Compound & System & Functional & Remark & Result \\
\hline
hexagonal boron nitride & vanadium dopant on a boron site, with the pure elements as reservoirs & rev-vdW-DF2 with HSE06 band edges & not converged with the cell's size; not checked against measurements & formation energy for E$_{F}$ in the middle of the band gap 4.41 eV; thermodynamically stable charge state at E$_{F}$ = E$_{VBM}$ + E$_{g}$/2 0.00 e \\
W atom inserted into amorphous Ta$_{4}$N$_{5}$ & relaxed from the largest voids, mean over sites & r²SCAN & a learned potential made the glass & Bader effective charge of W at its stable site, positive for electron loss 1.10 e; V$_{Bader}$(W) at the energy minimum 14.8 Å3; atomic magnetic moment of W at a local energy minimum 0.0 μ_B; nearest-neighbor distance of W in the relaxed structure 2.06 angstrom \\